Calculated properties

We ran HSE06-D3(BJ)//r2SCAN+rVV10 on the reaction O-[C3H9Si]* + Cu(dmap)2 → O-Cu(dmap)* + [C3H9Si]dmap (Cu(dmap)2 = bis(1-dimethylamino-2-propoxo)copper) at a full inhibitor layer of (dimethylamino)trimethylsilane (bound by SiMe3(NMe2) + H* → SiC3H9* + C2H7N; 2.8 per nm²), less one molecule per cell, on OH-terminated amorphous SiO$_2$ (4.1 OH nm⁻²) (lateral cell area: 1.45 nm²) (remark: not checked against measurements; one patch of a glass that a learned potential made; the slab has a lower form) and found that its reaction energy before product desorption, relative to the separated reactants is 0.18 eV and its net reaction energy with reactants and products at infinite separation is 0.77 eV.
When the reaction [C3H5O]* + Ru(tmm)(CO)3 → [C3H5O]Ru(tmm)(CO)2* + CO (Ru(tmm)(CO)3 = tricarbonyl(trimethylenemethane)ruthenium) at a full inhibitor layer of acetone (bound by acetone → C3H5O* + ½ H2; 3.4 per nm²) on bare TiN(100) (1.78 nm² cell) is calculated with optB88-vdW//r2SCAN+rVV10 (remark: not checked against measurements), the net reaction energy with reactants and products at infinite separation is 1.41 eV.
When the reaction [C4H9S]* + HfCl4 → Cl* + [C4H9S]HfCl3 at a full inhibitor layer of butanethiol (bound by BuSH + NH2* → C4H9S* + NH3; 3.8 per nm²), less one molecule per cell, on amine-functionalized monoclinic HfO$_2$(001) bearing 3.8 bridging NH$_2$ and 3.8 bridging OH groups per square nanometer (lateral cell area: 1.06 nm²) is calculated with HSE06-D3(BJ)//r2SCAN+rVV10 (remark: not checked against measurements; in the adsorbed product the ligand only bridges to the surface; the slab has a lower form), the reaction energy before product desorption, relative to the separated reactants is -1.59 eV.
When the reaction O-H* + Hf(NMe2)4 → O-Hf(NMe2)3* + HNMe2 (Hf(NMe2)4 = tetrakis(dimethylamido)hafnium) at a full inhibitor layer of butylphosphonic acid (bound by BuPO3H2 + OH* → PC4H10O3* + H2O; 3.4 per nm²), less one molecule per cell, on amorphous MoO$_3$ with an OH density of 4.1 nm⁻², as a model of native Mo oxide (lateral cell area: 1.46 nm²) is calculated with rev-vdW-DF2//r2SCAN+rVV10 (remark: not checked against measurements; a structure isn't fully relaxed; one patch of a glass that a learned potential made; the reference layer relaxed to a lower form), the net reaction energy with reactants and products at infinite separation is -1.56 eV.
When the reaction [C3H7O]* + HfCl4 → Cl* + [C3H7O]HfCl3 at a full inhibitor layer of isopropanol (bound by iPrOH → C3H7O* + ½ H2; 3.4 per nm²) on clean (111) surface of copper (lateral cell area: 1.48 nm²) is calculated with rev-vdW-DF2//r2SCAN+rVV10 (remark: not checked against measurements), the net reaction energy with reactants and products at infinite separation is -1.00 eV.
When the reaction C12H28NSi* → CH2* + C11H26NSi* at a full inhibitor layer of (dimethylamino)dimethyl(octyl)silane (bound by SiMe2(nOct)(NMe2) → SiC12H28N* + ½ H2; 1.9 per nm²) on clean (0001) surface of ruthenium (lateral cell area: 1.57 nm²) is calculated with RPBE//r2SCAN+rVV10 (remark: r2SCAN+rVV10 missed its lab check on layers' densities and losses; some of the layer's molecules broke further as it was packed; the products may lie far above their lowest places; the reference surface relaxed to a lower form), the reaction energy to the adsorbed products is 0.14 eV.
When the reaction HfCl4 → HfCl3* + Cl* at a full inhibitor layer of 1,2-ethanedithiol (bound by ethanedithiol → C2H5S2* + ½ H2; 3.4 per nm²), less one molecule per cell, on bare W(110) (1.48 nm² cell) is calculated with rev-vdW-DF2//r2SCAN+rVV10 (remark: not checked against measurements), the reaction energy before product desorption, relative to the separated reactants is -1.98 eV.